| Formula | System | Functional | Remark | Result |
|---|---|---|---|---|
| thermal ALD of Ru on Ru(10-11) from Ru(PhEt)(chd), then O2, then H2 | doses: 10 Pa for 2 s then 100 Pa for 10 s then 100 Pa for 10 s, with 5 s purges, PhEt: ethylbenzene, chd: 1,3-cyclohexadiene | a mean-field microkinetic model on optB88-vdW//rev-vdW-DF2 (worse than guessing on published processes) | this model missed its lab check; the model has no sink for the precursor's carbon, so any that stays limits growth; saturation is unsure, as dense layers rebuild the surface | lowest deposition temperature within the ALD window, scanned from 50 to 400 °C 50 °C |
| Co(iPr-amd)2/O2 thermal ALD of Co on Co(0001) | doses: 10 Pa for 2 s then 100 Pa for 10 s, with 5 s purges, iPr-amd: N,N'-diisopropylacetamidinate | a mean-field microkinetic model on optB88-vdW//rev-vdW-DF2 (worse than guessing on published processes) | this model missed its lab check; the growth of metal is probably false, as such processes give oxides; the precursor already loosens a ligand as it lands; the model has no sink for the precursor's carbon, so any that stays limits growth; saturation is unsure, as dense layers rebuild the surface | lowest deposition temperature within the ALD window, scanned from 50 to 400 °C 350 °C |
| thermal ALD of Ni on Ni(111) from Ni(tmeda)Cl2, then O2, then NH3 | doses: 10 Pa for 2 s then 100 Pa for 10 s then 100 Pa for 10 s, with 5 s purges, tmeda: tetramethylethylenediamine | a mean-field microkinetic model on r²SCAN+rVV10//rev-vdW-DF2 (worse than guessing on published processes) | this model missed its lab check; the model has no sink for the precursor's carbon, so any that stays limits growth; the precursor may be bound too weakly, as this method favours another spin; saturation is unsure, as dense layers rebuild the surface | lowest deposition temperature within the ALD window, scanned from 50 to 400 °C 275 °C |
| thermal ALD of MoSi2 on Mo/Si-terminated tetragonal MoSi2(110) from MoO2Br2, then SiH3CH3 | doses: 10 Pa for 2 s then 100 Pa for 10 s, with 5 s purges | a mean-field microkinetic model on RPBE//rev-vdW-DF2 (worse than guessing on published processes) | this model missed its lab check; saturation is unsure, as dense layers rebuild the surface; near this end, the cycles swing, perhaps falsely, and their mean is taken | lowest deposition temperature within the ALD window, scanned from 50 to 400 °C 400 °C; upper bound of the ALD temperature window, 50–400 °C scan 400 °C |
| thermal ALD of W on W(110) using WOCl4 and H2 | doses: 10 Pa for 2 s then 100 Pa for 10 s, with 5 s purges | a mean-field microkinetic model on RPBE//rev-vdW-DF2 (worse than guessing on published processes) | this model missed its lab check; depends on steps whose barriers are unknown | lowest deposition temperature within the ALD window, scanned from 50 to 400 °C 350 °C; upper bound of the ALD temperature window, 50–400 °C scan 375 °C |